Computed values

| formula | system | functional | remark | result |
|---|---|---|---|---|
| m-HfO2(-111) with surface hydroxyls present as bridging OH (2.3 nm⁻²) and terminal OH (2.3 nm⁻²) | reaction [C6H6N]* + Hf(NMe2)4 → NMe2* + [C6H6N]Hf(NMe2)3 (Hf(NMe2)4 = tetrakis(dimethylamido)hafnium) at a full inhibitor layer of aniline (bound by aniline + OH* → C6H6N* + H2O; 4.6 per nm²), 1.31 nm² supercell, gas pressure 10 Pa | transition-state theory on rev-vdW-DF2//r2SCAN+rVV10 | not checked against measurements; from a constrained structure, not a true saddle; the final products' energy is unknown; with estimated vibrations | log10(net TOF / s⁻¹) at 150 °C, without competing reactions -97.7; log10(net TOF / s⁻¹) at 250 °C, without competing reactions -80.7; log10(net TOF / s⁻¹) at 350 °C, without competing reactions -69.1 |
| clean TiN (100) facet | reaction [C7H8N]* + Ru(EtCp)2 → EtCp* + [C7H8N]Ru(EtCp) (Ru(EtCp)2 = bis(ethylcyclopentadienyl)ruthenium) at a full inhibitor layer of p-toluidine (bound by toluidine → C7H8N* + ½ H2; 5.6 per nm²), less one molecule per cell,, 1.78 nm² supercell, gas pressure 10 Pa | transition-state theory on r2SCAN+rVV10 | not checked against measurements; a surface atom is drawn up, over an unknown barrier; an inhibitor lifts off the surface, over an unknown barrier; from a constrained structure, not a true saddle; its electronic state is in doubt; the final products' energy is unknown; with estimated vibrations | log10(net TOF / s⁻¹) at 150 °C, without competing reactions -77.5; log10(net TOF / s⁻¹) at 250 °C, without competing reactions -62.9; log10(net TOF / s⁻¹) at 350 °C, without competing reactions -52.9 |
| clean Ru(0001) surface | reaction Hf(NMe2)4 → Hf(NMe2)3* + NMe2* (Hf(NMe2)4 = tetrakis(dimethylamido)hafnium) at a full inhibitor layer of p-toluidine (bound by toluidine → C7H8N* + ½ H2; 1.9 per nm²), 1.57 nm² supercell, gas pressure 10 Pa | transition-state theory on r2SCAN+rVV10 | not checked against measurements; from a constrained structure, not a true saddle; the inhibitors move aside, over an unknown barrier; the product can fall back, so it assumes a further step that takes 1 s; with estimated vibrations | log10(net TOF / s⁻¹) at 150 °C, without competing reactions -20.7; log10(net TOF / s⁻¹) at 250 °C, without competing reactions -20.6; log10(net TOF / s⁻¹) at 350 °C, without competing reactions -20.4 |
| bare W(110) | reaction [C3H2N2]H* + Hf(NMe2)4 → [C3H2N2]Hf(NMe2)3* + HNMe2 (Hf(NMe2)4 = tetrakis(dimethylamido)hafnium) at a full inhibitor layer of imidazole (bound by imidazole → C3H3N2* + ½ H2; 6.1 per nm²), 1.48 nm² cell, gas at 10 Pa | transition-state theory on rev-vdW-DF2//r2SCAN+rVV10 | not checked against measurements; with estimated vibrations | log10(net TOF / s⁻¹) at 150 °C, without competing reactions -16.5; log10(net TOF / s⁻¹) at 250 °C, without competing reactions -14.7; log10(net TOF / s⁻¹) at 350 °C, without competing reactions -13.4 |
| hydroxylated α-cristobalite SiO2(101) (4.9 single silanols/nm²) | reaction O-H* + Ru(tmm)(CO)3 → O-Ru(CO)3(tmm·H)* (Ru(tmm)(CO)3 = tricarbonyl(trimethylenemethane)ruthenium), 1.63 nm² supercell, gas pressure 10 Pa | transition-state theory on ωB97M-V//r2SCAN+rVV10 | r2SCAN+rVV10 missed its lab check on sticking probabilities; the product can fall back, so it assumes a further step that takes 1 s; the saddle may be that of another motion | log10(net TOF / s⁻¹) at 150 °C, without competing reactions -10.4; log10(net TOF / s⁻¹) at 250 °C, without competing reactions -8.7; log10(net TOF / s⁻¹) at 350 °C, without competing reactions -8.8; log10(net TOF / s⁻¹) at 450 °C, without competing reactions -9.4 |
| clean Cu(111) surface | reaction HfCl4 → HfCl3* + Cl* at a full inhibitor layer of diethyl disulfide (bound by Et2S2 → 2 C2H5S*; 2.7 per nm²), 1.48 nm² supercell, gas pressure 10 Pa | transition-state theory on rev-vdW-DF2//r2SCAN+rVV10 | not checked against measurements; an unconfirmed saddle; the inhibitors move aside, over an unknown barrier; the product can fall back, so it assumes a further step that takes 1 s; with estimated vibrations | log10(net TOF / s⁻¹) at 150 °C, without competing reactions -11.4; log10(net TOF / s⁻¹) at 250 °C, without competing reactions -11.6; log10(net TOF / s⁻¹) at 350 °C, without competing reactions -11.6 |